{"compound": "Rh3 Ta2", "space_group": "Fdd2", "method": "r2SCAN+SOC", "remark": "doubtful: it includes the strain energy of another functional's geometry", "E_f [eV per atom]": -0.52}
{"compound": "S2 Sb1", "system": "Bi atom occupying a S lattice site (next to 1 Sb) in a sheet, 1 out of 20", "method": "DFT-LDA", "remark": "doubtful: the cells may differ in a second way, such as a distortion that only some of them made, so their differences needn't come from the stated change", "CBM depth below vacuum [eV]": 4.83}
{"compound": "C4 Ta1 Ti3", "space_group": "Cmmm", "method": "hybrid DFT (HSE06)", "DOS within ~0.4 eV of EF [states/eV per atom]": 0.175}
{"compound": "Co2 Fe4 Mn1", "space_group": "Fmm2", "method": "DFT-LDA", "DOS within ~0.4 eV of EF [states/eV per atom]": 1.187, "spin polarization ratio near the Fermi energy [%]": -11.57, "largest local magnetic moment (spin contribution) [μB]": 2.607}
{"compound": "Al4 Bi2 O9", "space_group": "Pbam", "system": "Ag atom occupying an Al lattice site (4-fold site), 1 out of 8", "method": "SOGGA", "calculated width of the largest electronic gap close to EF [eV]": 1.850, "calculated energy of the lowest unoccupied state relative to the highest occupied state [eV]": 0.445}
{"compound": "FeBiO4", "space_group": "I41md", "system": "neutral Bi vacancy, 36-atom cell", "method": "DFT (PBEsol)", "DOS within ~0.4 eV of EF [states/eV per atom]": 0.275, "spin polarization ratio near the Fermi energy [%]": 19.60, "total spin magnetic moment of the cell [μB]": 18.46, "largest local magnetic moment (spin contribution) [μB]": 2.664}
{"compound": "B1 Nb2 Ru6", "space_group": "Fm-3m", "method": "r2SCAN+SOC", "DOS within ~0.4 eV of EF [states/eV per atom]": 0.660}
{"compound": "Ni5 Se2 Si1", "space_group": "I4/mmm", "system": "sheet, 3 ML", "method": "rVV10", "vacuum work function [eV]": 4.75}
{"compound": "NiAu3", "space_group": "P4/mmm", "system": "(110) surface, 6.1 Å film", "method": "DFT (r2SCAN)", "remark": "doubtful", "DOS within ~0.2 eV of EF [states/eV per atom]": 1.064}
{"compound": "alpha-silver gallium oxide", "system": "Hg atom occupying an Ag lattice site, 25% Hg substitution", "method": "hybrid DFT (HSE06)", "calculated width of the largest electronic gap close to EF [eV]": 0.949, "calculated energy of the lowest unoccupied state relative to the highest occupied state [eV]": 0.000, "lab value": "undoped AgGaO2 (α, delafossite, R-3m): band gap 2.38 eV"}
{"compound": "Li2 Pb1 S2 Se2 Sn1", "space_group": "P2", "method": "DFT (r2SCAN)", "calculated Eg [eV]": 2.15}
{"compound": "Al1 Ca2 Zn7", "space_group": "P-4m2", "system": "Sc atom occupying a Ca lattice site, 1 out of 8", "method": "rev-vdW-DF2", "DOS within ~0.4 eV of EF [states/eV per atom]": 0.440}
{"compound": "Hf1 Nb1 Te6 Ti1", "space_group": "Cm", "method": "optB88-vdW", "E_f [eV per atom]": -0.74}
{"compound": "C1 N1", "space_group": "Pnnm", "system": "Ni atom occupying a N lattice site, 1 out of 24", "method": "DFT (r2SCAN)", "total spin magnetic moment of the cell [μB]": 1, "largest local magnetic moment (spin contribution) [μB]": 0.279}
{"compound": "Ti4NiGe3", "space_group": "I4/mcm", "system": "(100) surface, 9.7 Å film", "method": "DFT (r2SCAN)", "net magnetization [μ_B/atom]": 0.31}
{"compound": "In2 N8 Sc3 Y3", "space_group": "P2/m", "system": "neutral In vacancy (site 2 of 2), supercell size: 32 atoms", "method": "DFT (r2SCAN)", "total spin magnetic moment of the cell [μB]": 2.996, "largest local magnetic moment (spin contribution) [μB]": 0.382}